Simulation summary

1. the gas-phase reaction CF2C(OH)CHC(CF3)OH → CF2CCHC(CF3)O + H2O: PBE0-D3(BJ) (remark: not checked against measurements) enthalpy change for the reaction at 298 K 133.9 kJ mol⁻¹, molar reaction entropy at 298 K, 1 bar 166 J/(mol K)
2. decomposition of surface-bound N$_2$H$_4$ to surface-bound NH$_2$NH and H on Ru(10$\bar{1}$5) with 8.9 coadsorbed NH per nm², 1.35 nm² cell: harmonic transition-state theory on rev-vdW-DF2 (remark: this method missed its lab check on clean surfaces' barriers) log10 of the forward rate coefficient in s⁻¹ at 200 °C 7.0, log10 of the forward rate coefficient in s⁻¹ at 300 °C 7.9, log10 of the forward rate coefficient in s⁻¹ at 400 °C 8.6, log10 of the backward rate constant in site⁻¹ s⁻¹ at 300 °C and unit coverages 6.0
3. amorphous In-Ga-Zn oxide (In:Ga:Zn = 3:2:1), Ga atom (neighbours O at 1.79, 1.80, 1.83 and 1.95 Å; nearest metal In at 3.02 Å; 2.36 Å from the defect) at interstitial H (charge +1; as a hydroxyl; nearest metals Ga at 2.4 Å, In at 2.5 Å, In at 2.8 Å, In at 2.9 Å and In at 3.0 Å): r²SCAN (remark: not checked against measurements; a learned potential made the glass; without the cell's charged background, about 0.2 eV higher per unit of positive charge; with the core hole its sign may differ) initial-state Ga 1s core-level shift (CLS) from the mean Ga binding energy in the defect-free film 0.22 eV, initial-state Ga 1s core-level binding energy shift relative to the same atom in the defect-free structure 0.49 eV
4. Si dangling bond (two C, one N back bonds) with the Si exchanged for B, near the nitrided SiO$_2$–4H-SiC(11$\bar{2}$0) interface, 0.7 Å into the 4H-SiC from interface 1: HSE06 (remark: one site in one model) net spin magnetic moment in charge state -2 0.00 μ_B, length of the shortest bond formed by the B atom, with N, charge state -2 1.587 Å, IAO charge on the boron atom (q = -2) -0.15 e
5. V_N–O complex near the HfO$_2$/GaN(0001) interface, 1.5 Å into the GaN from interface 1, the Ga face, (0001), of GaN against HfO2: r²SCAN (remark: one site in one model; one charge is only metastable; its depth differs with its charge; the same calculation in HSE06 missed its lab check) +1/-1 CTL relative to the GaN VBM 2.50 eV
6. ZnTe in F-43m, Pt on Zn's site: DD-RSH-CAM zero-phonon line energy E$_{ZPL}$ for capture of an electron by the defect with charge 0 1.64 eV, reorganisation energy λ for electron capture by a centre of charge 0 0.22 eV, average phonon energy for electron capture in charge state 0 17 meV, lower bound on the electron–phonon coupling strength (Huang–Rhys S) for electron capture at defect charge 0 12.9, classical nonradiative multiphonon (NMP) barrier for electron capture in charge state 0 2.33 eV, PL peak position for radiative electron capture by the 0 charge state 1.43 eV
7. surface reaction Al(N(CH$_3$)$_2$)(Me-amd)(ads) → Al(Me-amd)(ads) + N(CH$_3$)$_2$(ads) on RuAl(110) (Al/Ru termination), Me-amd: N,N'-dimethylacetamidinate: harmonic transition-state theory on rev-vdW-DF2 (remark: this method missed its lab check on barriers) log10 of the forward rate coefficient in s⁻¹ at 200 °C 5.2, log10 of the forward rate coefficient in s⁻¹ at 300 °C 6.6, log10 of the forward rate coefficient in s⁻¹ at 400 °C 7.5, log10 of the backward rate constant in site⁻¹ s⁻¹ at 300 °C and unit coverages 9.5
8. cubic gallium arsenide in #216, Mn_Ga substitutional defect in the Ga core of a 60° full dislocation, Burgers vector 1/2⟨110⟩, line along ⟨110⟩, glide plane (111), core structure: glide set, with a 5/7 ring and a single period, one defect per 16.0 Å of line: r²SCAN distance between Mn and its closest neighboring atom at the core, charge -1 2.53 Å, Loewdin partial charge of the manganese atom at the dislocation core, for overall defect charge -1 1.08 e, Hirshfeld moment on the Mn atom at the dislocation core (q = -1) 4.46 μ_B, distance of the lowest-energy site from the dislocation core centre, charge state -1 3.5 Å, ΔV/V (Voronoi) of its most favorable site in the clean core (q = -1) 10.3 %